| compound | symmetry | theory | remark | ΔH_f [eV atom⁻¹] |
|---|---|---|---|---|
| Cd5ZnSeS3Te2 | Cm, no. 8 | r2SCAN | - | -0.71 |
| dry ice (carbon dioxide) | - | rSCAN | doubtful: it includes the strain energy of another functional's geometry | -1.37 |
| TiPt2Ga | P63/mmc, no. 194 | HSE06 | - | -0.98 |
| CsAgBr2 | R-3m, no. 166 | TM | - | -1.11 |